First-principles data

According to MACE-MPA-0 (machine-learned potential), Zr4AsO2S [No. 187] has a C44 of 87.93 GPa, a ν_H of 0.342, an aggregate compressional wave velocity V_P of 6.086 km/s, a transverse acoustic velocity v_T in polycrystalline form of 2.985 km/s and a Θ_D (elastic) of 394.9 K.